Simulation summary

OH-terminated m-ZrO₂(1̄11) (4.5 bridging OH nm⁻²), surface Zr atom (bonded to 6 O, and to Cl of the adsorbate; 1.6 Å below the adsorbate-free surface's top heavy atom; one of 2 alike) beside the adsorbed product of the step O-H* + TiCl4 → O-TiCl3* + HCl, θ = 0.75 nm⁻² by HSE06 ΔSCF on r2SCAN+rVV10 geometries (remark: its lab check passed, but had no case like this; the product may have lower forms; less sure for a transition metal in a compound) -> Zr 3d5/2 CLS relative to the substrate component 0.06 eV
ZB GaAs, Si-N pair (Si_As–N_As), charge -1, Cs symmetry, local vibrational mode: the 3rd highest of 6 by HSE06 at r2SCAN's lattice -> ω_harm (64-site cell, 1 k-point) 436 cm^-1
amorphous gallium zinc oxide with an atomic Ga:Zn ratio of 1:2, Zn atom (bonded to 3 O; to 4 O without the defect; 2.84 Å from the defect) at interstitial H (charge -1; as a hydroxyl; nearest metals Zn at 2.5 Å, Zn at 2.6 Å, Ga at 2.7 Å, Zn at 2.7 Å and Ga at 2.7 Å) by r2SCAN meta-GGA (remark: not checked against measurements; a learned potential made the glass; metals trap two of the electrons, and in HSE06 such forms are almost never as stable as charge +1; includes a lasting rearrangement of the glass; without the cell's charged background, about 0.2 eV higher per unit of positive charge; with the core hole its sign may differ) -> initial-state Zn 1s core-level binding energy shift relative to the Zn average in the defect-free film 0.24 eV, initial-state zinc 1s core-electron binding energy minus that of the same atom without the defect 0.22 eV
polar orthorhombic (Pca21) Hf₀.₅Zr₀.₅O₂ with Mg on 6.25% of the cation sites and Ta on 12.5% of the cation sites, at zero stress, one Hf₁₃Zr₁₃Ta₄Mg₂O₆₄ SQS realization, spatially uniform switching, roles of polar and spacer layers exchanged by DFT-LDA (remark: not checked against measurements) -> energy difference between the reversed and initial states at fixed dopant positions 0.7 meV per formula unit, Psp (half the switching charge along c) 55.8 μC/cm²